Calculated properties

When BaSnPbO3 [Cc] is calculated with DFT (PBEsol), the vL (polycrystal) is 2.910 km/s, the polycrystalline shear wave velocity is 1.620 km/s and the Debye temperature ΘD from the average sound velocity is 195.2 K. We ran DFT (PBEsol) on V3WSi2 [Fmm2] and found that its vL (polycrystal) is 6.780 km/s, its polycrystalline shear wave velocity is 3.734 km/s and its Debye temperature ΘD from the average sound velocity is 523.0 K. We ran MACE-MPA-0 (machine-learned potential) on MoIn4 [Im-3m] and found that its vL (polycrystal) is 4.175 km/s, its polycrystalline shear wave velocity is 2.339 km/s and its Debye temperature ΘD from the average sound velocity is 262.9 K. We ran DFT (PBEsol) on BaCa2C3N6 [C2/m] and found that its vL (polycrystal) is 5.477 km/s, its polycrystalline shear wave velocity is 2.391 km/s and its Debye temperature ΘD from the average sound velocity is 319.6 K. When Sc3MgO [Pm-3m] is calculated with SevenNet-l3i5 (machine-learned potential), the vL (polycrystal) is 6.836 km/s, the polycrystalline shear wave velocity is 3.400 km/s and the Debye temperature ΘD from the average sound velocity is 433.1 K. We ran PET-OMAD-S+D3(BJ) (machine-learned potential) on LiBeZrAu [F-43m] and found that its vL (polycrystal) is 4.419 km/s, its polycrystalline shear wave velocity is 1.926 km/s and its Debye temperature ΘD from the average sound velocity is 265.6 K. We ran DFT (PBEsol) on CuSbTe [Pmn21] and found that its vL (polycrystal) is 3.674 km/s, its polycrystalline shear wave velocity is 1.734 km/s and its Debye temperature ΘD from the average sound velocity is 203.7 K. We ran DFT (PBEsol) on LaCu4Ga [Cmmm] and found that its vL (polycrystal) is 4.546 km/s, its polycrystalline shear wave velocity is 2.305 km/s and its Debye temperature ΘD from the average sound velocity is 307.1 K. We ran DFT (PBEsol) on Cs2K2BeBi2 [R3m] and found that its vL (polycrystal) is 2.073 km/s, its polycrystalline shear wave velocity is 1.057 km/s and its Debye temperature ΘD from the average sound velocity is 98.17 K. We ran DFT (PBEsol) on Ca2AgSb [Fm-3m] and found that its vL (polycrystal) is 4.069 km/s, its polycrystalline shear wave velocity is 2.356 km/s and its Debye temperature ΘD from the average sound velocity is 264.1 K. When KRhO2 [Fd-3m] is calculated with PET-MAD-S 1.6 (machine-learned potential), the vL (polycrystal) is 6.665 km/s, the polycrystalline shear wave velocity is 3.800 km/s and the Debye temperature ΘD from the average sound velocity is 544.6 K. When TaW3Ni2 [Fmm2] is calculated with DFT (PBEsol), the vL (polycrystal) is 5.374 km/s, the polycrystalline shear wave velocity is 2.912 km/s and the Debye temperature ΘD from the average sound velocity is 399.6 K. When MgZr3N [Pm-3m] is calculated with MACE-MPA-0 (machine-learned potential), the vL (polycrystal) is 6.103 km/s, the polycrystalline shear wave velocity is 3.382 km/s and the Debye temperature ΘD from the average sound velocity is 423.9 K. When Ca6Si2O [Fm-3m] is calculated with DFT (PBEsol), the vL (polycrystal) is 6.453 km/s, the polycrystalline shear wave velocity is 4.088 km/s and the Debye temperature ΘD from the average sound velocity is 467.0 K. We ran PET-MAD-S 1.6 (machine-learned potential) on W2ZnSe4 [Fd-3m] and found that its vL (polycrystal) is 3.921 km/s, its polycrystalline shear wave velocity is 1.561 km/s and its Debye temperature ΘD from the average sound velocity is 191.4 K. When La6Sb3SeS2 [C2/m] is calculated with DFT (PBEsol), the vL (polycrystal) is 4.301 km/s, the polycrystalline shear wave velocity is 2.402 km/s and the Debye temperature ΘD from the average sound velocity is 256.8 K. We ran PET-OMAD-S (machine-learned potential) on Li2PdAl [F-43m] and found that its vL (polycrystal) is 5.000 km/s, its polycrystalline shear wave velocity is 2.616 km/s and its Debye temperature ΘD from the average sound velocity is 363.9 K. When ScBiAl2O6 [R3] is calculated with DFT (PBEsol), the vL (polycrystal) is 6.779 km/s, the polycrystalline shear wave velocity is 3.858 km/s and the Debye temperature ΘD from the average sound velocity is 585.3 K. When Rb3Cr3TeS5 [Cm] is calculated with DFT (PBEsol), the vL (polycrystal) is 4.603 km/s, the polycrystalline shear wave velocity is 2.610 km/s and the Debye temperature ΘD from the average sound velocity is 307.5 K. We ran DFT (PBEsol) on Ca4Au4AsP3 [Fmm2] and found that its vL (polycrystal) is 4.038 km/s, its polycrystalline shear wave velocity is 2.130 km/s and its Debye temperature ΘD from the average sound velocity is 257.3 K. When LiPd2H [Fd-3m] is calculated with MACE-MPA-0 (machine-learned potential), the vL (polycrystal) is 3.456 km/s, the polycrystalline shear wave velocity is 1.020 km/s and the Debye temperature ΘD from the average sound velocity is 138.5 K. When BaSrCd4Ag2Zn2 [Amm2] is calculated with DFT (PBEsol), the vL (polycrystal) is 3.144 km/s, the polycrystalline shear wave velocity is 1.454 km/s and the Debye temperature ΘD from the average sound velocity is 169.3 K. We ran WC on CsBeAs [P4/nmm] and found that its vL (polycrystal) is 2.303 km/s, its polycrystalline shear wave velocity is 1.538 km/s and its Debye temperature ΘD from the average sound velocity is 169.5 K. We ran DFT (PBEsol) on Rb2K2Sr3CaSb4 [Fmm2] and found that its vL (polycrystal) is 2.758 km/s, its polycrystalline shear wave velocity is 1.466 km/s and its Debye temperature ΘD from the average sound velocity is 139.7 K. We ran SevenNet-0 (machine-learned potential) on NbCoCu4 [F-43m] and found that its vL (polycrystal) is 4.647 km/s, its polycrystalline shear wave velocity is 2.018 km/s and its Debye temperature ΘD from the average sound velocity is 291.7 K. We ran PET-OMAD-S (machine-learned potential) on tin(IV) sulfide [Fd-3m] and found that its vL (polycrystal) is 4.266 km/s, its polycrystalline shear wave velocity is 2.577 km/s and its Debye temperature ΘD from the average sound velocity is 298.6 K. We ran PET-OMAD-S (machine-learned potential) on Ge3Pb5 [P-43m] and found that its vL (polycrystal) is 2.623 km/s, its polycrystalline shear wave velocity is 1.236 km/s and its Debye temperature ΘD from the average sound velocity is 127.8 K. We ran PET-OMAD-S (machine-learned potential) on RhAl [R-3m] and found that its vL (polycrystal) is 6.257 km/s, its polycrystalline shear wave velocity is 3.469 km/s and its Debye temperature ΘD from the average sound velocity is 488.1 K. When In4AlP5 [Imm2] is calculated with DFT (PBEsol), the vL (polycrystal) is 5.156 km/s, the polycrystalline shear wave velocity is 2.808 km/s and the Debye temperature ΘD from the average sound velocity is 322.1 K. When VCr3Se5S [P1] is calculated with DFT (PBEsol), the vL (polycrystal) is 4.586 km/s, the polycrystalline shear wave velocity is 2.867 km/s and the Debye temperature ΘD from the average sound velocity is 356.5 K. We ran DFT (PBEsol) on Al5P2Sb3 [Imm2] and found that its vL (polycrystal) is 5.464 km/s, its polycrystalline shear wave velocity is 3.053 km/s and its Debye temperature ΘD from the average sound velocity is 344.7 K. We ran DFT (PBEsol) on Na2LiLu3S6 [C2/m] and found that its vL (polycrystal) is 4.326 km/s, its polycrystalline shear wave velocity is 2.572 km/s and its Debye temperature ΘD from the average sound velocity is 310.3 K.